DFT results

wurtzite GaN in P63mc, Be on Ga's site next to Fe on Ga's site, charge 0, spin 3, about C1 symmetry, nucleus: Ga with 4 N at 1.93 to 1.95 Å, 4.5 Å from the atom with the most spin | hybrid DFT (HSE06) (remark: a state with opposed spins is lower; not HSE06's ground state; the isotropic part lacks core polarization) | gallium-69 hyperfine parameter along the principal axis of weakest coupling: -15.7 MHz | gallium-69 hyperfine parameter along the principal axis of second-strongest coupling: -16.2 MHz | principal value of A(⁶⁹Ga) with the greatest magnitude: -16.3 MHz
beta-gallium oxide in C2/m, no. 12, $\mathrm{Be_{Ga}}$ defect, charge +1, spin 1, on the Ga site with 4 O at a mean 1.84 Å, about C1 symmetry, nucleus: Ga with 6 O at 1.92 to 2.15 Å, 2.15 Å from the atom with the most spin, mean of 2 alike | hybrid DFT (HSE06) (remark: a lower, rearranged state exists; the isotropic part lacks core polarization) | gallium-69 hyperfine parameter along the principal axis of weakest coupling: -18.7 MHz | gallium-69 hyperfine parameter along the principal axis of second-strongest coupling: -19.0 MHz | principal value of A(⁶⁹Ga) with the greatest magnitude: -19.5 MHz